Simulation summary

## monoclinic ZrO2 (P21/c), F on O's site next to N on O's site, charge +1, spin 1/2, on the O site with 3 Zr at a mean 2.09 Å and the O site with 3 Zr at a mean 2.09 Å, about C1 symmetry, nucleus: Zr with 5 O at 2.05 to 2.22 Å, 1 N at 2.13 Å and 1 F at 2.35 Å, 2.13 Å from the atom with the most spin
r²SCAN on HSE06 geometries results
remark: this charge is never the stable one; the isotropic part is numerically unsure by about 3 MHz; the isotropic part lacks core polarization; in a test radical the isotropic part was over 25% off the all-electron value
⁹¹Zr Fermi contact term A_iso: 15.8 MHz

## ordered Hf0.5Zr0.5O2 (#7), hafnium-site silicon neighboring hafnium-site silicon, polar orthorhombic phase, Hf and Zr in alternate (001) planes, charge +1, spin 1/2, about C1 symmetry, nucleus: Zr with 7 O at 2.04 to 2.33 Å, 2.33 Å from the atom with the most spin
DD-PBE0 on HSE06 geometries results
remark: a lower, rearranged state exists; the isotropic part is numerically unsure by about 3 MHz; the isotropic part lacks core polarization
⁹¹Zr Fermi contact term A_iso: 6.62 MHz